According to optB88-vdW//rev-vdW-DF2, the reaction Al(CH3CH(CH2)CH3)3Cl* + NiCl* → Al(CH3CH(CH2)CH3)2Cl* + Ni(CH3CH(CH2)CH3)Cl* on Al/Ni-terminated NiAl(110) (remark: the same calculation in rev-vdW-DF2 missed its lab check; only an estimate, as no saddle converged) has an activation barrier from the separately adsorbed reactants of 0.28 eV.

According to r2SCAN+rVV10, the etch step CCl4(g) → CCl3 (on 1 Ge) + Cl (on 1 Ge) (CCl4 breaking its C-Cl bond) on bare Ge(100), with buckled dimers (p(2×2)) (1.28 nm² cell) (remark: not checked against measurements) has an adsorption energy before reaction (negative if bound) of -0.46 eV and a reaction energy (from the separated reactants to the product) of -2.91 eV.

At the LDA on r2SCAN+rVV10 geometries level, an isolated slab with 6 metal-atom layers built from bulk antipolar Pbca Hf0.5Zr0.5O2 in the (100) orientation (Miller indices referred to a 10.0 × 5.2 × 5.1 Å cell, alternating Hf and Zr planes, 1 O each replaced by 2 F per surface per 27 Å² cell) (remark: not checked against measurements) shows a surface energy (mean of both faces, relative to the crystal and free HF and H2O at 0 K) of 0.47 J/m2, an energy relative to the bulk monoclinic (P21/c) phase and free HF and H2O at 0 K of 158.0 meV per cation, an energy of the crystal that it was cut from relative to the bulk monoclinic (P21/c) phase of 26.8 meV per cation, an energy change from the bare film (per O replaced by 2 F, taking up HF and giving off H2O, negative if favorable) of -2.609 eV and a magnitude of the difference between its faces' vacuum levels of 0.00 eV.

At the LAK on r2SCAN geometries level, a Zn atom (bonded to 3 O; 3.61 Å from the defect) at an O vacancy holding one H (charge +1; as H on metal; the missing O was bonded to 2 In and 1 Ga; nearest metals Ga at 1.9 Å, In at 2.4 Å, In at 2.9 Å, Zn at 3.3 Å and Zn at 4.0 Å) in low-density a-InGaZnO4 (ρ = 4.75 g/cm³) (remark: such values missed their lab check; a learned potential made the glass) shows a quadrupole coupling C_Q of ⁶⁷Zn of 49.2 MHz.

According to PBE0-D3(BJ), gaseous TaCp(CO)4 has a shortest Ta-C distance (centre to ligand) of 2.062 Å, a longest Ta-C distance (centre to ligand) of 2.434 Å, an intrinsic atomic orbital charge on the central Ta of 0.46 e and a Bader charge on the central Ta of 1.80 e.

At the r2SCAN+rVV10 level, Zn single atom on defective free-standing 1H-MoS2 monolayer with a four-atom vacancy (1 Mo + 3 neighbouring S) cut from the upper side (remark: not checked against measurements; the atom falls into the opening, which then holds it; a hop in from further out wasn't calculated; leaving the opening costs more) shows a barrier to pass through the sheet from where it lands (from above) of 0.00 eV and a barrier to pass through the sheet from where it lands (from below) of 0.00 eV.

According to r²SCAN, P42/nmc-phase HfO2 whose cation sites are 6.25% Sc and whose O sites are 1.56% vacant, the vacancies compensating the dopant (fully relaxed Hf30Sc2O63 supercell, one special quasi-random structure) (remark: not checked against measurements; the tetragonal cell is distorted, and is tetragonal only on average) has a mean optical permittivity of 4.67.

At the GGA-PBEsol level, the band of the torsion of OH bonded to Si (one mode per cell) at the reacting site before the step O-SiHCl2* + H2O → O-SiHCl(OH)* + HCl (earlier: SiHCl3 binds at O-H and loses Cl as HCl) on amorphous SiO2 with 4.1 OH/nm² (cell area 1.5 nm²) (remark: such values missed their lab check in r2SCAN+rVV10; one small patch, and a learned potential made the glass; less sure, as it couples to atoms that were held) shows a harmonic wavenumber of 603 cm-1.

At the transition-state theory on r2SCAN+rVV10 level, Mo(C6H6)2 adsorbed on a full inhibitor layer of aniline (bound by aniline → C6H6N* + ½ H2; 2.0 per nm²) on clean (110) surface of tungsten (supercell area 1.48 nm², p_gas = 10 Pa) (remark: not checked against measurements; a structure isn't fully relaxed; with estimated vibrations) shows a log10 of the equilibrium fractional coverage by the intact molecule, ignoring reactions (250 °C) of -4.5.

According to PBEsol on rescaled r2SCAN geometries (VASP), Si substituting for Al at an intrinsic stacking fault (ISF) on (111) in AlP (space group F-43m) (charge state +1, relative to its bulk site on the lower-energy side of the polar fault) (remark: not checked against measurements; uncertain by about 0.005 eV from the potential step across the fault) has a site energy (0.4 Å from the fault's middle towards the cation face, in hexagonal stacking) of 0.054 eV, a site energy (2.8 Å from the fault's middle towards the anion face, in hexagonal stacking) of 0.080 eV and a site energy (3.6 Å from the fault's middle towards the cation face, in cubic stacking) of 0.011 eV.

According to r2SCAN+rVV10//rev-vdW-DF2, Hf–CH2 bond cleavage in adsorbed Hf(CH2), giving Hf* + CH2*, on Hf/N-terminated HfN(100) (remark: this method puts whole depositions too far uphill; the program warned about an electronic state) has a reaction energy (each species adsorbed separately) of 1.33 eV.

According to rev-vdW-DF2//r2SCAN+rVV10, the reaction O-H* + HfCl4 → O-HfCl3* + HCl at a full inhibitor layer of butylphosphonic acid (bound by BuPO3H2 + OH* → PC4H10O3* + H2O; 5.4 per nm²), less one molecule per cell, on amorphous Al2O3 with 7.2 OH per nm² (1.11 nm² cell) (remark: not checked against measurements; from a constrained structure, not a true saddle; one patch of a glass that a learned potential made; the products lie above the transition state; the reference layer relaxed to a lower form; the slab has a lower form; the top may be a constrained point on the way into the layer) has a transition-state energy (relative to the separated reactants) of -0.30 eV and a shift of the transition-state energy by the inhibitor (inhibited less uninhibited surface, each at its best site) of 1.02 eV.

According to CCSD(T)//ωB97X-D3(BJ), the CHBrI + F channel of gas-phase CHFBrI dissociation (remark: not checked against measurements) has a bond dissociation energy at 0 K of 4.48 eV.

At the r2SCAN + T-matrix and Boltzmann transport level, an Er-for-In substitution in InAs (neutral) (remark: this method missed its lab check; the host's gap nearly or wholly closes in this functional) shows a lattice thermal conductivity at 300 K (1e17 defects/cm³) of 24.1 W/(m K), a lattice thermal conductivity at 300 K (1e18 defects/cm³) of 23.8 W/(m K), a lattice thermal conductivity at 300 K (1e19 defects/cm³) of 21.1 W/(m K), a lattice thermal conductivity at 300 K (1e20 defects/cm³) of 13.7 W/(m K) and a lattice thermal conductivity at 300 K (1e21 defects/cm³) of 6.78 W/(m K).

According to ωB97M-V//ωB97X-D3(BJ), the breakup of free W(CO)5(OH2)⁺ into the CO⁺ fragment ion and its neutral partner W(CO)4(OH2) (remark: not checked against measurements; far from the other functionals) has a dissociation energy at 0 K of 8.60 eV.

At the r²SCAN level, wurtzite AlN:O with 6.25% anion-site substitution and 2.08% of cation sites vacant for charge compensation ((0001)-oriented film, +2% biaxial strain, Al47N45O3 supercell) (remark: not checked against measurements) shows a static permittivity perpendicular to c (at fixed strain) of 7.91 and a static permittivity along c (at fixed strain) of 9.79.